Simulation summary

interstitial O near the interface of Al2O3 on GaN(0001), 5.9 Å into the GaN from interface 1, the Ga face, (0001), of GaN against Al2O3, bonded to 4 Ga at charge +2, bonded to 3 Ga + 1 N at charge 0, Fermi level at the VBM of GaN, against O2 molecules by HISS (remark: one site in one model; includes a wider rearrangement of the stack; the defect moves or rebonds away from this site; not checked against measurements) → ΔEf, charge state +2 -2.12 eV, ΔEf, charge state +1 -0.23 eV
amorphous multicomponent oxide with In, Ga and Zn cations in a mole ratio of 10:1:1, O atom (bonded to 3 In and 1 Zn; 3.89 Å from the defect) at an O vacancy holding one H (charge -1; as H on metal; the missing O was bonded to 3 In and 1 Zn; nearest metals In at 2.1 Å, In at 2.1 Å, Zn at 2.2 Å, In at 2.6 Å and Zn at 3.7 Å) by r2SCAN (remark: not checked against measurements; a learned potential made the glass; it may ionize in a larger cell; metals trap two of the electrons, and in HSE06 such forms are almost never as stable as charge +1; without the cell's charged background, about 0.2 eV higher per unit of positive charge; with the core hole its sign may differ) → initial-state O 1s core-level binding energy shift relative to the O average in the defect-free film -0.22 eV, initial-state O 1s core-level binding energy shift relative to the same atom in the defect-free structure -0.26 eV
Si(100)(2×1)-H, one H per dimer atom, with F substituted for H at 6.8 nm⁻², one impact of a neutral 25 eV Ar atom, incident along the normal, aimed at a point 0.1 Å from the highest Si atom, on a line that passes 0.59 Å from F 1.5 Å above the top and 0.10 Å from Si at the top, slab at 0 K, depths below the host's highest atom, negative above it by r2SCAN molecular dynamics (remark: one trajectory, not a mean) → potential energy change at 1.2 fs -0.01 eV, potential energy change at 7.1 fs 0.13 eV, potential energy change at 13.1 fs 1.78 eV, potential energy change at 19.7 fs 8.13 eV, potential energy change at 21.3 fs 8.52 eV, potential energy change at 30.3 fs 2.40 eV
reaction Zr(CH3)2Cp2* → Zr(CH3)Cp2* + CH3* on Al-terminated D023-ZrAl3(110) by RPBE//rev-vdW-DF2 (remark: this method puts whole depositions too far uphill) → reaction energy with each species adsorbed separately -0.49 eV
beta-gallium oxide (No. 12), (Be(Ga) + Li(Ga)) complex, charge -2, spin 1/2, on the Ga site with 4 O at a mean 1.84 Å and the Ga site with 6 O at a mean 2.00 Å, about C1 symmetry, nucleus: Be with 4 O at 1.63 to 1.74 Å, part of the defect, 1.69 Å from the atom with the most spin by DD-PBE0 on HSE06 geometries → isotropic hyperfine coupling constant for ⁹Be 3.98 MHz, ⁹Be anisotropic hyperfine parameter b (A∥ = a + 2b) -1.45 MHz, ⁹Be nuclear quadrupolar coupling constant CQ 0.61 MHz, integrated spin magnetization in the atom's Voronoi volume -0.009 electrons
antiferrodistortive strontium titanate, Ni(Ti) center, charge -1, spin 1/2, about C1 symmetry, nucleus: Ni with 6 O at 1.90 to 2.06 Å, part of the defect and with the most spin by r2SCAN on HSE06 geometries (remark: some of the distortion may be the host's own) → integrated spin magnetization in the atom's Voronoi volume 0.908 electrons
SiH2(OH)-GeH3 cluster (model of SiGe) at the intermediate of Si-Ge bond scission by H3O⁺ acid hydrolysis in water, 3 further explicit waters, etchant at 1 mol/L, direct path with no adduct; at this point: with the bond broken and a new group on the center by ωB97M-V/SMD//B3LYP-D4 → central Si atomic charge (IAO) 1.40 e, IAO-derived partial atomic charge on the Ge being displaced -0.30 e
N6Ta5 (No. 193), migration of the vanadium interstitial by r2SCAN → Bader charge of V in the lowest-energy configuration 1.46 e, magnetic moment of V in the lowest-energy state 2.04 μB, ground-state relaxation volume 4.9 Å^3, closest V-N contact in the lowest-energy structure 2.15 Å
hydroxylated α-cristobalite SiO2(101) (single silanols, 4.9 OH/nm²), P atom (in C4H12N2P; bonded to 2 N, and to O of the surface) of the adsorbed product of the step O-H* + P(NMe2)3 → O-P(NMe2)2* + HNMe2, coverage 0.61 per nm² by PBEsol ΔSCF on r2SCAN+rVV10 geometries (remark: not checked against measurements; the product may have lower forms) → core-level P 2p3/2 binding-energy shift (relative to P bonded to 3 N in gaseous P(NMe2)3) 1.35 eV
amorphous gallium-zinc oxide (1:1 Ga:Zn), O atom (bonded to 1 Ga and 2 Zn; 3.34 Å from the defect) at an O vacancy holding one H (charge -1; as H on metal; the missing O was bonded to 2 Ga and 1 Zn; nearest metals Ga at 1.2 Å, Ga at 1.7 Å, Zn at 2.7 Å, Ga at 3.5 Å and Zn at 3.6 Å) by r2SCAN (remark: such values missed their lab check; a learned potential made the glass; metals trap two of the electrons) → ¹⁷O C_Q 4.66 MHz, EFG asymmetry parameter η 0.72
a-InGaZnO4 (cooling rate 270 K/ps), In atom (neighbours O at 2.11, 2.18, 2.20, 2.21, 2.33 and 2.49 Å; nearest metal Ga at 3.11 Å; 4.25 Å from the defect) at an O vacancy holding one H (charge 0; as H on metal; the missing O was bonded to 2 In and 1 Ga; nearest metals Ga at 1.9 Å, In at 2.3 Å, Zn at 2.7 Å, In at 2.7 Å and In at 3.6 Å) by LAK on r2SCAN geometries (remark: not checked against measurements; a learned potential made the glass; it may ionize in a larger cell; the isotropic part lacks core polarization; this form is never the stable one in HSE06) → isotropic hyperfine parameter a for In-115 176 MHz, smallest-magnitude principal value of the ¹¹⁵In hyperfine tensor 173 MHz, second-strongest principal hyperfine coupling to the indium-115 nucleus 174 MHz, principal hyperfine parameter Aii of ¹¹⁵In (largest in magnitude) 182 MHz
HfSiO4 (I41/amd), Pt on Si's site by r2SCAN with HSE06 band edges (remark: such peaks were too low in GaN) → PL peak position for radiative electron capture by the 0 charge state 2.52 eV
gas-phase proton-transfer reaction Ni(CH2CHCH2)2 + CH3SH → Ni(CH2CHCH2)(CH3S) + CH3CHCH2 by transition-state theory with Eckart tunneling on ωB97M-V//ωB97X-D3(BJ) (remark: this method missed its lab check on rates) → log10 of the per-collision reaction probability at 100 °C in the high-pressure limit -10.4, log10 of the per-collision reaction probability at 200 °C in the high-pressure limit -9.4, log10 of the per-collision reaction probability at 300 °C in the high-pressure limit -8.7, log10 of the per-collision reaction probability at 400 °C in the high-pressure limit -8.1
amorphous SiO2 on amorphous InGaZnO4 (model 2), Zn atom (bonded to 4 O at 1.86 to 2.21 Å; 2.7 Å from the defect's centre; 1.2 Å into the amorphous InGaZnO4 from the interface) at an O vacancy with added N (charge +5; 2.8 Å into the amorphous InGaZnO4 from the interface) in a stack by r2SCAN ΔSCF on HSE06 geometries (remark: atoms' shifts narrowly missed their lab check; one small model of the interface; includes a wider rearrangement of the stack; an unsure alignment; atoms move off their sites; the defect has rebonded away from its first site) → Zn 2p chemical shift from the average binding energy in the bulk-like region of the amorphous InGaZnO4 in the absence of the defect 1.77 eV
Rh(cod)Cp adsorbed on Rh(211) precovered with 1.1 (Cp) per nm², 1.78 nm² cell, cod: 1,5-cyclooctadiene by rev-vdW-DF2 → net Bader charge of the adsorbate -0.32 e, work-function difference between the surface with and without the adsorbate -0.50 eV, highest harmonic vibrational frequency of the adsorbate 3040 cm⁻¹
Al3Sc (Pm-3m), L12 structure, in biaxial tension in (100), equal strains in the plane, free along its normal by r2SCAN → bond distance r_Al–Sc (bond with the largest elongation, ε_biaxial = 0%) 2.887 Å, bond distance r_Al–Sc (bond with the largest elongation, ε_biaxial = 0.8%) 2.910 Å, bond distance r_Al–Sc (bond with the largest elongation, ε_biaxial = 2%) 2.945 Å, bond distance r_Al–Sc (bond with the largest elongation, ε_biaxial = 4%) 3.002 Å, bond distance r_Al–Sc (bond with the largest elongation, ε_biaxial = 6%) 3.060 Å, bond distance r_Al–Sc (bond with the largest elongation, ε_biaxial = 8%) 3.118 Å
SiC (P63mc), interstitial Na at the Si core of the Frank partial of vacancy type, 4H polytype, Burgers vector 1/4[0001], line along ⟨11-20⟩, fault plane (0001), lowest core structure found, one defect per 12.3 Å of line by HSE06 on r2SCAN geometries (remark: the same calculation in r2SCAN missed its lab check in Si) → binding energy to the dislocation (positive = attractive) at a Fermi level 0.59 eV above the VBM 4.32 eV, binding energy to the dislocation (positive = attractive) at a Fermi level 2.27 eV above the VBM 4.17 eV
ditantalum nitride (No. 162), vacancy-mediated Sc diffusion, on Ta's site, paired with a vacancy of Ta by optB86b-vdW on r2SCAN geometries (remark: the same calculation in r2SCAN missed its lab check) → diffusion activation energy at constant vacancy concentration 3.64 eV
zincblende gallium phosphide (No. 216), Ru(Ga) center, charge +1, no free-carrier scattering by HSE06 (partly with r2SCAN force constants) + T-matrix and Boltzmann transport (remark: the same calculation in r2SCAN missed its lab check on dopants that give free carriers; the defect's scattering is probably a little low; from a small supercell, whose images affect the defect strongly) → lattice thermal conductivity κL (300 K, 1e17 defects/cm³) 114 W m-1 K-1, lattice component of the thermal conductivity at 300 K with 1 × 10¹⁸ defects per cm³ 113 W m-1 K-1, lattice thermal conductivity at 300 K for a defect concentration of 1 × 10¹⁹ cm⁻³ 109 W m-1 K-1, κL at 300 K with 1 × 10²⁰ defects/cm³ 84.5 W m-1 K-1, lattice thermal conductivity at 300 K for a defect concentration of 1 × 10²¹ cm⁻³ 40.3 W m-1 K-1
AlN(0001), with three F for every four top Al atoms, surface Al atom (bonded to 3 N; 2.1 Å below the adsorbate-free surface's top heavy atom) beside reacted InMe3 (split into C2H6In (on Al and F) and CH3 (on Al)), coverage 1.00 per nm² by PBEsol ΔSCF on r2SCAN+rVV10 geometries (remark: its lab check passed, but had no case like this; the slab has an unscreened polarization field; the slab's own field lowers the top's lines by roughly 0.55 eV against the substrate's; its calibration, in a metal, may not carry over; other products may be lower) → BE(Al 2p3/2) relative to E_vac of the surface prior to adsorption (single-line experimental calibration) 80.49 eV
the reaction 3 MoI4(g) + 2 SiH3N(CH3)2(g) → Mo3Si(s) + SiI4(g) + 2 CH3NCH2(g) + 8 HI(g) by ωB97M-V with measured sublimation enthalpies and rev-vdW-DF2's formation energy of the solid (remark: this method missed its lab check) → ΔHr at 298 K -2.14 eV
polar orthorhombic Hf0.5Zr0.5O2 (Pca2₁) with C on 3.12% of anion sites, charge-compensated by vacancies on 3.12% of O sites, stress-free, one quasi-random Hf16Zr16C2O60 cell, single domain, axis 1 the long one and 3 along the polarization as counted from fluorite by HSE06 (remark: not checked against measurements) → piezoelectric stress constant e33 -0.68 C/m², piezoelectric stress constant e31 -1.20 C/m², piezoelectric stress constant e32 -1.08 C/m², piezoelectric stress constant e15 -0.11 C/m², piezoelectric stress constant e24 0.74 C/m²
bare NiAl(110) surface, Ta atom (in a molecule with no bond to the surface; bonded to 5 N) of intact adsorbed Ta(NMe2)5, coverage 1.08 per nm² by r2SCAN on r2SCAN+rVV10 geometries → Ta Bader charge (ground state) 2.55 e
aminated monoclinic HfO2(001), with 3.8 bridging NH2 and 3.8 bridging OH per nm², B atom (bonded to 3 Cl, and to O of the surface) of intact adsorbed BCl3, coverage 0.95 per nm² by r2SCAN ΔSCF on r2SCAN+rVV10 geometries (remark: its lab check passed, but had no case like this; the surface is metastable, as it has a lower form) → BE(B 1s) relative to E_vac of the surface prior to adsorption (single-line experimental calibration) 197.29 eV